Calculated properties

HSE12s run on In2Ni5 (space group Cccm, #66), +3% biaxial strain parallel to (001) finished: calculated band-gap energy = 0.00 eV
HSE06 run on NiAgSn2 (space group P21/m), -1.5% uniaxial strain along [010] finished: calculated band-gap energy = 0.00 eV
r2SCAN run on CrTi3HfC5 (space group R3m, #160), -2.25% biaxial strain in (0001), no Poisson relaxation finished: calculated band-gap energy = 0.00 eV
HISS run on TlSe-type InGaSe2 (space group I4/mcm), +0.8% uniaxial strain along [110] finished: calculated band-gap energy = 0.36 eV
PBEsol run on Sr6SSe3Te2 (space group C2/m), on the lattice of Ba6SSe3Te2 finished: calculated band-gap energy = 2.04 eV
MGGAC run on InAlIr2O8 (space group P-1, #2) finished: calculated band-gap energy = 0.00 eV
HSE06 run on IrLaH6 (space group R-3m, #166), in the unit cell of LaCrH6 finished: calculated band-gap energy = 3.48 eV
HSE06+D3 run on bcc SF6 (space group Im-3m, #229), P = 4 GPa finished: calculated band-gap energy = 9.45 eV
HSE12 run on GaCoAu4 (space group Cmmm, #65) finished: calculated band-gap energy = 0.00 eV
PBEsol run on RuVLiSi (space group F-43m, #216) (remark: doubtful: the gap is so narrow that the bands may be crossed or inverted) finished: calculated band-gap energy = 0.09 eV
rev-vdW-DF2 run on VW2S3Se3 (space group Cm, #8), +3% biaxial strain in (100), no Poisson relaxation finished: calculated band-gap energy = 0.00 eV
HSE06 run on Mg2Lu2O5 (space group P63/mmc) finished: calculated band-gap energy = 4.35 eV
PBEsol run on CaTeF6 (space group C2/m, #12) finished: calculated band-gap energy = 4.42 eV
GLLB-SC run on SnGe2C4Si (space group Ama2, #40) finished: calculated band-gap energy = 2.30 eV
TM run on BiPbAu (space group F-43m, #216) finished: calculated band-gap energy = 0.00 eV
WC run on Pd2CoTi2Si4 (space group P-3m1, #164), in the unit cell of Ti2CoNi2Si4 finished: calculated band-gap energy = 0.00 eV